Calculated properties

Formula  Theory  Te-C internuclear distance to the outgoing ligand in the undissociated reactant [Å]  Total Wiberg-Mayer bond index to the leaving ligand  Relaxed stretching force constant of the bond being broken [N/m]  Total Bader charge of the departing ligand in the reactant complex [e]  Unrelaxed electronic dissociation energy [kJ mol⁻¹]
gas-phase reaction TeEtCl → TeCl + Et  PBE0-D3(BJ)  2.140  0.97  203  -0.14  273
the gas-phase reaction TeH(CF3) → TeH + CF3  PBE0-D3(BJ)  2.173  0.92  206  -0.32  244
the gas-phase reaction TeH(nPr) → TeH + nPr  PBE0-D3(BJ)  2.157  0.98  199  -0.16  277
gas-phase reaction TeH(iBu) → TeH + iBu  PBE0-D3(BJ)  2.161  0.98  195  -0.16  280